First-principles data

1. Al2Mo7Nb5Pt2 in Pm, neutral molybdenum-on-aluminum antisite (next to 7 Mo and 5 Nb), 32-atom cell: HSE12s density of states within about 0.4 eV of the Fermi level 0.714 states/eV per atom
2. Cr2O8Sr3 in R-3m, neutral vacant strontium site (10-fold site), 26-atom cell: r2SCAN density of states within about 0.4 eV of the Fermi level 0.375 states/eV per atom, spin polarisation near the Fermi level 64.35 %, net spin moment of the cell 2 μB, largest spin moment on one atom 0.983 μB
3. Sc7Y in Fm-3m: LDA density of states within about 0.4 eV of the Fermi level 1.890 states/eV per atom
4. AlLa2Mg in P4/mmm, silicon substituting for aluminum, 1 in 8: HSE06 density of states within about 0.4 eV of the Fermi level 0.630 states/eV per atom